rutile TiO2 with 2 Al for Ti and 1 O vacancy in 8 formula units (lowest arrangement found, (110) film strained 50% of the way to the lattice of IrO2, space group Cm, the ideal rutile cell's axes a ≤ b) was studied in DFT-LDA (remark: not checked against measurements), where its lattice constant a equals 4.459 Å, its lattice constant b equals 4.459 Å, its lattice constant c equals 3.034 Å, its volume per formula unit equals 30.15 Å³ and its largest deviation of a cell angle from 90° equals 1.4 degrees.
hexagonal Al0.67Sc0.33N (layered, basal planes fixed flat) with site occupancies of 8.33% Mg (cation) and 8.33% O (anion) (stress-free, Al28Sc16Mg4N44O4 SQS supercell, one configuration) was studied in DFT-LDA (remark: not checked against measurements), where its lattice constant a equals 3.420 Å and its lattice constant c equals 4.253 Å.
Within r²SCAN+rVV10, perovskite SrTiO3 with 1 La for Sr and 1 Al for Ti in 4 formula units (lowest arrangement found, (001) film at +3% biaxial strain, space group P1, pseudocubic axes a ≤ b) (remark: not checked against measurements; for one orientation of the dopants) is found to have a lattice constant a of 3.981 Å, a lattice constant b of 3.981 Å, a lattice constant c of 3.791 Å, a volume per formula unit of 60.08 Å³ and a mean bond angle at the anions that join octahedra of 168.8 degrees.
Within r²SCAN, rock salt ZnO with Be on 8.33% of the cation sites (stress-free, one quasi-random Zn44Be4O48 cell) (remark: not checked against measurements) is found to have a lattice constant a of 4.261 Å.
Within DFT-LDA, wurtzite ZnO with In on 4.17% of the cation sites and compensating vacancies on 2.08% of the cation sites (stress-free, one quasi-random Zn45In2O48 cell) (remark: not checked against measurements) is found to have a lattice constant a of 3.207 Å and a lattice constant c of 5.137 Å.
wurtzite AlN co-doped with Ca (12.5% of cation sites) and Zr (12.5% of cation sites) (stress-free, Al36Ca6Zr6N48 SQS supercell, one configuration) was studied in DFT-LDA (remark: not checked against measurements), where its lattice constant a equals 3.244 Å and its lattice constant c equals 5.023 Å.
Within r²SCAN+rVV10, Pca2₁ ZrO2 with 12.5% Ce on the cation sites ((001) film, 0% epitaxial strain, one Zr28Ce4O64 SQS supercell) (remark: not checked against measurements) is found to have a lattice constant a of 5.307 Å, a lattice constant b of 5.112 Å and a lattice constant c of 5.141 Å.
zb-Al0.67Sc0.33N with 4.17% of the cation sites and 4.17% of the N sites left vacant for charge compensation (stress-free, Al30Sc16N46 SQS supercell, one configuration) was studied in r²SCAN+rVV10, where its lattice constant a equals 4.528 Å.
wz-Al0.67Sc0.33N with a cation-site La concentration of 4.17% (stress-free, Al30Sc16La2N48 SQS supercell, one configuration) was studied in GGA-PBEsol (remark: not checked against measurements), where its lattice constant a equals 3.304 Å and its lattice constant c equals 5.015 Å.
a TiO2/SnO2 superlattice (anatase structure, (001) orientation) (1 cation planes alternating with 1, at zero stress, I-4m2 space group, undistorted anatase axes ordered a ≤ b) was studied in GGA-PBEsol (remark: not checked against measurements), where its lattice constant a equals 3.844 Å, its lattice constant b equals 3.844 Å, its lattice constant c equals 10.274 Å and its volume per formula unit equals 37.95 Å³.
Within DFT-LDA, Lu-substituted AlN in the layered hexagonal phase, kept flat, with Lu at 4.17% cation-site occupancy (stress-free, Al46Lu2N48 SQS supercell, one configuration) (remark: not checked against measurements) is found to have a lattice constant a of 3.301 Å and a lattice constant c of 4.138 Å.
Within r²SCAN, wurtzite GaN with La on 16.7% of the cation sites ((0001) film at -1% biaxial strain, one quasi-random Ga40La8N48 cell) (remark: not checked against measurements) is found to have a lattice constant a of 3.289 Å and a lattice constant c of 5.382 Å.